r²SCAN gives a LaNiSiSn(0 0 1) slab [Cmcm, orthorhombic] (6.5 Å film) a density of states within about 0.2 eV of the Fermi level of 0.761 states/eV per atom.
HSE predicts that the (11-20) surface of Ge6SiC [R3m] (9.5 Å film) (remark: doubtful: it includes the strain energy of another functional's geometry) has a surface energy of 0.82 J/m².
HSE gives NbSi2Ta2 [P4/mbm, tetragonal] (remark: doubtful: it includes the strain energy of another functional's geometry) an energy of mixing from Nb3Si2 and Ta3Si2 in the P4/mbm structure of 16.30 meV/atom.
r²SCAN predicts that a BaPd2Sb2(1 0 0) slab [P4/nmm, tetragonal] (9.4 Å film) has a density of states within about 0.2 eV of the Fermi level of 0.505 states/eV per atom.
SOGGA predicts that selenium replacing tellurium in AsSn3Te2 [P-1, triclinic] (1 in 12) (remark: doubtful: it includes the strain energy of another functional's geometry) has a substitution energy of -0.27 eV.
HISS+SOC gives a freestanding sheet of AlSiTe [R-3m, rhombohedral] (1 layer) an electron affinity of 3.21 eV.
r²SCAN gives a neutral Rh-on-Mg antisite in Mg2RhAu [Fm-3m] (32-atom cell, from the pure elements) a formation energy of 1.80 eV.
SCAN+rVV10 gives a HgPb2S3(1 0 0) slab [C2/m, monoclinic] (6.0 Å film) (remark: doubtful: it includes the strain energy of another functional's geometry) a surface energy of 0.65 J/m².
MACE-MPA-0 (machine-learned potential) gives a neutral V-on-Zr antisite in a sheet of Zr2VSe6 (36-atom cell, from the pure elements) a formation energy of 2.10 eV.
GGA-PBEsol gives Fe2MgSc3 [P4/mmm, tetragonal] a bulk modulus of 79 GPa.
MS1 gives an AuPSr(11-20) slab [P-6m2, hexagonal] (6.4 Å film) an ionization energy of 3.54 eV.
r2SCAN+D3(BJ) predicts that AlGa6InS2Te6 [Cm, monoclinic] has a mean distance from In to its 4 nearest neighbours of 2.611 Å and a mean distance from Al to its 4 nearest neighbours of 2.399 Å.
HISS gives an Au2GeSb(11-20) slab [R-3m, rhombohedral] (4.0 Å film) a theoretical band gap of 0.00 eV.
r²SCAN predicts that neutral antisite phosphorus on the arsenic sublattice in a sheet of AsP5 (30-atom cell) (remark: doubtful) has an electron affinity of 4.14 eV.
r2SCAN+SOC gives Bi substituting for Ge (next to 8 Pd and 1 Zr) in ZrPd3Ge2 [Pmc21] (1 in 8) (remark: doubtful: it includes the strain energy of another functional's geometry) a substitution energy of 0.96 eV.
rMS-RPBEl gives Co3Cu4Ni [P3m1, trigonal] (remark: doubtful: it includes the strain energy of another functional's geometry) a formation energy of 0.07 eV per atom.
AM05 predicts that a FeSiY(1 0 0) slab [P4/nmm, tetragonal] (6.0 Å film) has a magnetic moment of 0.38 μB per atom.
WC predicts that Ca2RuSi2 [C2/m, monoclinic] has a density of states within about 0.4 eV of the Fermi level of 0.525 states/eV per atom.
GGA-PBEsol gives a neutral Hf-on-Y antisite in Y2HfP3 [I4/mmm] (30-atom cell, from the pure elements) a formation energy of 0.76 eV.
GGA-PBEsol gives As3Ba2Li4P [Amm2, orthorhombic] a bulk modulus of 43 GPa.
PBE0-1/3 predicts that the neutral hydrogen vacancy (site 2 of 4) in FH4MnO5P [P-1, triclinic] (24-atom cell) (remark: doubtful) has a theoretical widest gap near the Fermi level of 4.220 eV.
r²SCAN predicts that Pt2AgGa [P4/mmm] has a lattice constant a of 2.896 Å and a lattice constant c of 7.341 Å.
GGA-PBEsol predicts that Au4In5Sn3 [R3m, rhombohedral] has an elastic constant C33 of 100.0 GPa, an elastic constant C44 of 20.40 GPa and a Poisson's ratio (Hill average) of 0.372.
MVS predicts that a freestanding sheet of HgSe2Te [C2/m, monoclinic] (2 layers) has an electron affinity of 3.91 eV.
GGA-PBEsol predicts that a GaRh2SiY(1 0 0) slab [P4/nmm, tetragonal] (6.1 Å film) has a density of states within about 0.2 eV of the Fermi level of 0.459 states/eV per atom.
r²SCAN gives the (10-11) surface of Au4InGa2 [R-3m] (10.9 Å film) a surface energy of 0.58 J/m².
HSE predicts that bromine replacing chlorine (site 2 of 2) in Cl6In2KLa [R3, rhombohedral] (1 in 18) (remark: doubtful: it includes the strain energy of another functional's geometry) has a substitution energy of 0.34 eV.
vdW-DF3-opt1 gives a film with its surfaces parallel to the (11-20) planes of InMgZn (about 9 Å thick, with Tl for the outermost In) a density of states within about 0.2 eV of the Fermi level of 0.400 states/eV per atom.
DFT-LDA predicts that BrCl3O4Pb4Sr2 [P1, triclinic] has a theoretical band gap of 2.20 eV.
GGA-PBEsol predicts that CsF6Re [R-3, rhombohedral] has a largest spin moment on one atom of 1.080 μB.
r²SCAN predicts that an AlHf4N2Zn(11-20) slab [P-6m2, hexagonal] (8.0 Å film) has a surface energy of 2.09 J/m².
v2-sregTM gives Cu3Ti [P63/mmc, hexagonal] a theoretical band gap of 0.00 eV.